monoclinic TaZr3Si4 (#6) by LDA -> density of states within about 0.4 eV of the Fermi level 0.367 states/eV per atom
SrPtAs (P63/mmc), (11-20) surface, 4.2 Å film by LDA -> density of states within about 0.4 eV of the Fermi level 0.571 states/eV per atom
monoclinic BaSrRh4Ge4 (#12) by PBEsol -> density of states within about 0.4 eV of the Fermi level 0.352 states/eV per atom
tetragonal Pd5CdAs (#123) by LDA -> density of states within about 0.4 eV of the Fermi level 0.364 states/eV per atom
MAX-phase Ti2CGe, vanadium at the Ti position, site fraction 1/16 by PBEsol -> density of states within about 0.4 eV of the Fermi level 0.449 states/eV per atom
trigonal HfMoCN (#156), neutral N antisite on the C site (NC), calculated in a cell of 36 atoms by r2SCAN+SOC -> density of states within about 0.4 eV of the Fermi level 0.365 states/eV per atom
Hf2CSn MAX phase (#194), In at the Sn position (InSn), site fraction 1/8 by PBEsol -> density of states within about 0.4 eV of the Fermi level 0.343 states/eV per atom
tetragonal TiIrO4 (#119) by PBE (remark: doubtful) -> density of states within about 0.4 eV of the Fermi level 0.488 states/eV per atom
rhombohedral Si2CGe (#160), Sb at the Si position (SbSi) (next to 4 C), site fraction 1/16 by PBE -> density of states within about 0.4 eV of the Fermi level 0.175 states/eV per atom
cubic Cd2AuAg (#225), Zn at the Au position (ZnAu), with 12.5% zinc by LDA -> density of states within about 0.4 eV of the Fermi level 0.250 states/eV per atom
rhombohedral SnSi3Ge4 (#160) by revPBE (remark: doubtful) -> density of states within about 0.4 eV of the Fermi level 0.068 states/eV per atom
monoclinic Hf2Ti4C3N3 (#8), neutral vacant Hf site (VHf) (next to 2 C and 4 N), calculated in a cell of 36 atoms by r2SCAN+rVV10 -> density of states within about 0.4 eV of the Fermi level 0.230 states/eV per atom
rhombohedral SrAg4PSb (#160), neutral Ag antisite on the Sr site (AgSr), calculated in a cell of 28 atoms by PBEsol -> density of states within about 0.4 eV of the Fermi level 0.181 states/eV per atom
Mo2RuCo (P4/mmm) by PBEsol -> density of states within about 0.4 eV of the Fermi level 0.922 states/eV per atom
trigonal GeSi3C3Sn (#156), neutral vacant C site (VC) (site 1 of 3), calculated in a cell of 32 atoms by PBE -> density of states within about 0.4 eV of the Fermi level 0.123 states/eV per atom
FeI2 (P-3m1) by vdW-DF2 -> density of states within about 0.4 eV of the Fermi level 0.890 states/eV per atom, largest spin moment on one atom 3.439 μB; vs experiment: ordered moment 3.7 μB (CdI2 type, for Fe)
trigonal TaWMo3P5 (#156) by PBE -> density of states within about 0.4 eV of the Fermi level 0.400 states/eV per atom
Ni6MnSe8 (Fm-3m) by PBE -> density of states within about 0.4 eV of the Fermi level 0.772 states/eV per atom, spin polarisation near the Fermi level 1.83 %, largest spin moment on one atom 2.792 μB
rutile IrO2, Fe at the Ir position (FeIr), site fraction 1/8 by PBEsol -> density of states within about 0.4 eV of the Fermi level 0.490 states/eV per atom, spin polarisation near the Fermi level -3.47 %, net spin moment of the cell 0.970 μB, largest spin moment on one atom 0.968 μB
1T-PtSe2, Te at the Se position (TeSe), site fraction 1/18 by PBE+D3(BJ) -> density of states within about 0.4 eV of the Fermi level 0.273 states/eV per atom
trigonal Pd3Au2CuSn6 (#164), Ga at the Au position (GaAu), with 16.7% gallium by PBE -> density of states within about 0.4 eV of the Fermi level 0.397 states/eV per atom
rhombohedral NbSi6C7 (#160), P at the Si position (PSi) (site 5 of 6), with 4.17% phosphorus by rev-vdW-DF2 -> density of states within about 0.4 eV of the Fermi level 0.166 states/eV per atom
tetragonal BaIr2P2 (#139), As at the P position (AsP), with 10% arsenic by PBE -> density of states within about 0.4 eV of the Fermi level 0.455 states/eV per atom
1T-TiS2, biaxially strained by +1.5% in the (0001) plane by PBE+D3(BJ) (remark: doubtful) -> density of states within about 0.4 eV of the Fermi level 0.210 states/eV per atom